Computed values

PET-OMAD-S (machine-learned potential) run on Nb2AsP in Imm2, +3.6% shear strain between [100] and [010] finished: energy relative to the unstrained structure = 10.35 meV atom⁻¹, shearing stress = 5.657 GPa
PET-OMat-S (machine-learned potential) run on Ti6AlSiC4 in P-6m2, No. 187, +3% biaxial strain in the (0001) plane finished: energy relative to the unstrained structure = 24.46 meV atom⁻¹, mean biaxial stress (tension positive) = 10.05 GPa
DFT (PBEsol) run on ordered Sc0.25Ga0.75N in Pm-3m, No. 221, +1.5% biaxial strain in the (110) plane finished: energy relative to the unstrained structure = 6.324 meV atom⁻¹, mean biaxial stress (tension positive) = 6.827 GPa
PET-OMAD-S (machine-learned potential) run on RuCuAl4 in P4/mmm, No. 123, +2.25% shear strain between [100] and [001] finished: energy relative to the unstrained structure = 1.355 meV atom⁻¹, shearing stress = 1.169 GPa
Stillinger-Weber (force field) run on ordered ZnSe0.5Te0.5 in P3m1, No. 156, +1% uniaxial strain along [0001] finished: energy relative to the unstrained structure = 0.748 meV atom⁻¹, uniaxial stress σ (positive in tension) = 0.938 GPa
PET-MAD-S 1.6 (machine-learned potential) run on wurtzite AlN in P63mc, -2.4% uniaxial strain along [11-20] finished: energy relative to the unstrained structure = 6.370 meV atom⁻¹, uniaxial stress σ (positive in tension) = -8.408 GPa
PET-OMat-S (machine-learned potential) run on rutile (titania), +1.5% biaxial strain in the (001) plane, other dimensions held finished: energy relative to the unstrained structure = 6.238 meV atom⁻¹, mean biaxial stress (tension positive) = 5.924 GPa
DFT (PBE) run on Na2CaOF2 in P4/mmm, No. 123, -1% biaxial strain in the (001) plane finished: energy relative to the unstrained structure = 1.003 meV atom⁻¹, mean biaxial stress (tension positive) = -0.982 GPa
PET-OMAD-S (machine-learned potential) run on InAlPAs in P3m1, No. 156, -0.8% biaxial strain in the (0001) plane finished: energy relative to the unstrained structure = 1.387 meV atom⁻¹, mean biaxial stress (tension positive) = -1.144 GPa
PET-OMAD-S+D3(BJ) (machine-learned potential) run on Sn3SSe5 in R3, +1.5% biaxial strain in the (0001) plane, other dimensions held finished: energy relative to the unstrained structure = 4.634 meV atom⁻¹, mean biaxial stress (tension positive) = 2.110 GPa
SevenNet-0 (machine-learned potential) run on barium manganese arsenide in I4/mmm, No. 139, +3% biaxial strain in the (110) plane, other dimensions held finished: energy relative to the unstrained structure = 9.638 meV atom⁻¹, mean biaxial stress (tension positive) = 2.237 GPa
PET-MAD-S 1.6 (machine-learned potential) run on novgorodovaite (CaCH2O3Cl), +2% biaxial strain in the (001) plane, other dimensions held finished: energy relative to the unstrained structure = 4.186 meV atom⁻¹, mean biaxial stress (tension positive) = 2.705 GPa
BKS (force field) run on α-quartz silicon dioxide in P3221, No. 154, -1% biaxial strain in the (0001) plane finished: energy relative to the unstrained structure = 0.755 meV atom⁻¹, mean biaxial stress (tension positive) = -0.969 GPa
SevenNet-0 (machine-learned potential) run on ZrNiSi2 in Pmn21, -1.5% biaxial strain in the (100) plane finished: energy relative to the unstrained structure = 3.529 meV atom⁻¹, mean biaxial stress (tension positive) = -2.800 GPa
rigid-ion Morse (force field) run on Mg2ZnO3 in P-3m1, No. 164, +0.8% uniaxial strain along [1-100] finished: energy relative to the unstrained structure = 0.488 meV atom⁻¹, uniaxial stress σ (positive in tension) = 2.084 GPa
MACE-MPA-0 (machine-learned potential) run on MnCoF4 in Cmmm, No. 65, +1.6% uniaxial strain along [100] finished: energy relative to the unstrained structure = 1.192 meV atom⁻¹, uniaxial stress σ (positive in tension) = 1.789 GPa
PET-OMat-S (machine-learned potential) run on Sr3CuFe2O6 in P4/mmm, -1.6% biaxial strain in the (001) plane finished: energy relative to the unstrained structure = 5.820 meV atom⁻¹, mean biaxial stress (tension positive) = -4.000 GPa
rev-vdW-DF2 run on marcasite-type RuSb2 in Pnnm, +1% biaxial strain in the (001) plane finished: energy relative to the unstrained structure = 3.935 meV atom⁻¹, mean biaxial stress (tension positive) = 2.773 GPa
PET-OMat-S (machine-learned potential) run on Co3PdSi4 in R3, No. 146, +1% biaxial strain in the (10-10) plane finished: energy relative to the unstrained structure = 2.238 meV atom⁻¹, mean biaxial stress (tension positive) = 3.106 GPa
PET-MAD-S 1.6 (machine-learned potential) run on monoclinic hafnium dioxide, -3% uniaxial strain along [001] finished: energy relative to the unstrained structure = 6.721 meV atom⁻¹, uniaxial stress σ (positive in tension) = -5.669 GPa
DFT (PBEsol) run on magnesium nitride chloride in R-3m, No. 166, +1.5% shear strain between [11-20] and [1-100] finished: energy relative to the unstrained structure = 0.832 meV atom⁻¹, shearing stress = 1.285 GPa
LAK run on PbSb2O6-type strontium metaantimonate in P-31m, No. 162, -3.6% biaxial strain in the (0001) plane finished: energy relative to the unstrained structure = 38.24 meV atom⁻¹, mean biaxial stress (tension positive) = -11.69 GPa
PET-MAD-S 1.6 (machine-learned potential) run on Sb2SeTe2, freestanding sheet, -0.8% biaxial strain in its plane finished: energy relative to the unstrained structure = 0.978 meV atom⁻¹, mean in-plane 2D stress (positive = tensile) = -0.656 N/m
HSE06 hybrid DFT run on InScAl2N4 in P3m1, +2% biaxial strain in the (10-10) plane (remark: doubtful: it includes the strain energy of another functional's geometry) finished: energy relative to the unstrained structure = 18.63 meV atom⁻¹
DFT (PBE) run on Na2TaNbO6 in R3, +1% biaxial strain in the (0001) plane finished: energy relative to the unstrained structure = 1.633 meV atom⁻¹, mean biaxial stress (tension positive) = 2.256 GPa
DFT (PBE) run on Cs6OCl4 in R-3c, No. 167, -2% biaxial strain in the (0001) plane finished: energy relative to the unstrained structure = 2.490 meV atom⁻¹, mean biaxial stress (tension positive) = -0.459 GPa
DFT (PBEsol) run on Cs2Pb2Br5I in Cmmm, +0.8% biaxial strain in the (010) plane finished: energy relative to the unstrained structure = 0.778 meV atom⁻¹, mean biaxial stress (tension positive) = 0.400 GPa
r2SCAN meta-GGA run on Hf6O in P-31c, No. 163, +2% biaxial strain in the (0001) plane, other dimensions held (remark: doubtful) finished: energy relative to the unstrained structure = 15.11 meV atom⁻¹
PET-MAD-S 1.6+D3(BJ) (machine-learned potential) run on LuAl3O6 in R3, No. 146, -0.8% uniaxial strain along [1-100] finished: energy relative to the unstrained structure = 0.579 meV atom⁻¹, uniaxial stress σ (positive in tension) = -2.516 GPa
PET-MAD-S 1.6 (machine-learned potential) run on delta′-dititanium nitride in I41/amd, No. 141, +0.75% biaxial strain in the (001) plane finished: energy relative to the unstrained structure = 1.726 meV atom⁻¹, mean biaxial stress (tension positive) = 2.889 GPa
PW91 run on ordered Ga0.5Al0.5P in R3m, No. 160, +4.5% biaxial strain in the (0001) plane, other dimensions held finished: energy relative to the unstrained structure = 48.37 meV atom⁻¹, mean biaxial stress (tension positive) = 7.424 GPa
SevenNet-l3i5 (machine-learned potential) run on Ba3TaTi2O9 in Cmmm, No. 65, +1% uniaxial strain along [001] finished: energy relative to the unstrained structure = 0.865 meV atom⁻¹, uniaxial stress σ (positive in tension) = 2.020 GPa